According to HSE06, UCoGa5 [P4/mmm] has a computed Eg of 0.00 eV. As measured, it has a band gap of 0 eV (a metal, no gap).
At the r2SCAN+SOC level, Zr3Ga2 [P4/mbm] shows a computed Eg of 0.00 eV.
According to PBEsol, Ti7C2N5 [C2/m] (external pressure of 8 GPa) has a computed Eg of 0.00 eV.
At the LDA level, ordered Sc4As0.5P0.5Bi3 [Immm] (-0.5% equibiaxial strain in (100)) shows a computed Eg of 0.00 eV.
At the v2-sregTM level, SbTe [Fm-3m] (in the unit cell of AsTe) shows a computed Eg of 0.00 eV.
According to mBEEF, CdS [P63mc] (started as P63mc) has a computed Eg of 1.86 eV. Measurements on CdS (phase not stated) find a band gap of 2.4 eV (bulk crystal).
According to LDA, ScPt2Cd [P4/mmm] (in the unit cell of ScPt2Zn) has a computed Eg of 0.00 eV.
At the WC level, In2Al4N3As3 [P3m1] (+1.5% shear strain between [0001] and [1-100]) shows a computed Eg of 0.00 eV.
At the HSE06 level, D019 Fe3Ga (↑↑↓ spin order) shows a computed Eg of 0.00 eV.
According to rVV10, Zr2TiS2Se4 [P3m1] has a computed Eg of 0.00 eV.
According to r²SCAN, Mn5Pt [Cmmm] (+3.38% shear strain between [001] and [100]) has a computed Eg of 0.00 eV.
According to PBEsol+D3, Ga8Se5S3 [P3m1] (at 0.5 GPa) has a computed Eg of 0.98 eV.
At the MS1 level, Ca2OSe [P4/nmm] shows a computed Eg of 3.07 eV.
According to r²SCAN, SnBi2HfO6 [R3] has a computed Eg of 1.87 eV.
At the PBEsol+SOC level, Ta2NbGe3C6 [P3m1] shows a computed Eg of 0.00 eV.
At the HSE06 level, Cd3Se2Te [P2/m] shows a computed Eg of 0.00 eV.
At the HSE06+D3(BJ) level, ordered NbZrSe3.5Te0.5 [Pm] shows a computed Eg of 0.00 eV.
At the WC level, SrAgTeF [P4/nmm] shows a computed Eg of 1.32 eV.
At the HSE06 level, Ca2Ir3Sn [R-3m] shows a computed Eg of 0.00 eV.
According to MS2, InSbS2 [C2/m] (on the lattice of InSbSe2) has a computed Eg of 0.55 eV.
According to TPSSh, MgTl2Se4 [P-42m] has a computed Eg of 0.94 eV.
According to HSE06+D3, C6H6AlIO2 [P-1] has a computed Eg of 4.07 eV.
According to PBEsol, PbZn7O8 [P3m1] (+3% equibiaxial strain in (0001)) has a computed Eg of 0.94 eV.
At the HSE06 level, CoPt2Ni9 [P-3m1] shows a computed Eg of 0.00 eV.